r2SCAN meta-GGA gives CePt2Al3 (P6/mmm, hexagonal) a formation energy of -1.05 eV/atom.
r2SCAN meta-GGA gives VF3 (vanadium trifluoride) (R-3c, rhombohedral) a formation energy of -3.28 eV/atom. Experiment gives it a formation enthalpy of -319 kcal/mol (298 K).
r²SCAN+D4 predicts that SeBr4 (selenium(IV) bromide) (I-43m, cubic) has a formation energy of -0.15 eV/atom. Measurements on SeBr4 (phase not stated) find a formation enthalpy of -70 kJ/mol (298.15 K).
r2SCAN meta-GGA gives IrInSn (P4/nmm, tetragonal) (without spin polarization) a formation energy of -0.29 eV/atom.
r²SCAN+D3 gives HgIBr (mercuric bromoiodide) (P42mc, tetragonal) a formation energy of -0.42 eV/atom.
r2SCAN meta-GGA gives K3AgO2 (P42/mcm, tetragonal) a formation energy of -1.03 eV/atom.
HSE06 hybrid DFT predicts that Li5CuN2 (P6/mmm, hexagonal) has a formation energy of -0.36 eV/atom.
DFT (PBE) gives MgBeSc2O5 (P2/m, monoclinic) a formation energy of -3.12 eV/atom.
DFT (PBE) gives TaNbBN (Cmcm, orthorhombic) a formation energy of -0.94 eV/atom.
r²SCAN+rVV10 predicts that BaZnGe2Se6 (P1) has a formation energy of -0.87 eV/atom.
r2SCAN meta-GGA gives Hf2IrAl3 (P63/mmc, hexagonal) a formation energy of -0.79 eV/atom.
r2SCAN meta-GGA predicts that Y2Ni2C (P63/mmc, hexagonal) has a formation energy of -0.31 eV/atom.